At the r2SCAN level, the 237Np Mössbauer parameters of Na₂NpF₆ [P321] shows an isomer shift against NpAl2 (Np) of -4 mm/s.

According to r2SCAN+rVV10 shifted to the HSE06 gap, Rb₂LiRhBr₆ [P3̄m1] has a refractive index at long wavelengths of 1.95, an electronic permittivity of 3.81, a refractive index at 589 nm of 2.04, a birefringence at long wavelengths of 0.020, a birefringence at 589 nm of 0.032 and a Abbe number of 13.

At the r2SCAN level, K₂CuHgF₆ [I4/m] shows a mean electron effective mass of 2.40 electron masses.

According to r2SCAN, Ca₃(BO₃)₂ [P1̄] has a mean Bader charge (Ca) of 1.61 e, a mean Bader charge (B) of 2.40 e and a mean Bader charge (O) of -1.60 e.

According to r2SCAN, MgPt₂Ga [I4/mmm] has a nearest neighbours (Mg–Pt) of 2.72 Å and a nearest neighbours (Pt–Ga) of 2.72 Å.

At the r2SCAN level, Sr₂NiIr₃As₄ [P4̄m2] shows a calculated band gap of 0.00 eV.

At the r2SCAN+rVV10 level, La2CoInBi [P4/mmm] shows a states at the Fermi level per eV per atom of its element (La 5d) of 0.58, a states at the Fermi level per eV per atom of its element (La 4f) of 0.068, a states at the Fermi level per eV per atom of its element (Co 3d) of 0.30, a states at the Fermi level per eV per atom of its element (In 5s) of 0.017, a states at the Fermi level per eV per atom of its element (In 5p) of 0.28 and a states at the Fermi level per eV per atom of its element (Bi 6s) of 0.011.

According to r2SCAN, NbV2Rh3 [P4/mmm] has a net magnetic moment of 0.00 μB per atom.